First-principles data

| crystal | symmetry | functional | result |
|---|---|---|---|
| tetragonal SnAg4F10 | I4/m, #87 | r²SCAN | Curie temperature (Tc) 56 K; mean-field ordering temperature 188 K; Curie–Weiss θ 188 K; magnon bandwidth W 348 meV |
| orthorhombic Sr3GeSe4 | Pmm2, #25 | r2SCAN+SOC | valence-band spin splitting 110 meV; CB spin splitting 71 meV |
| orthorhombic FeBiO4 | Cmmm, #65 | r2SCAN+U shifted to the HSE06 gap | na(589 nm) 3.23; refractive index at 589 nm for light polarized along b 2.87; real part of the refractive index for E ∥ c at 589 nm 2.75 |
| monoclinic SnKRb2F8 | P2/m, #10 | r²SCAN | net magnetization 0.050 T |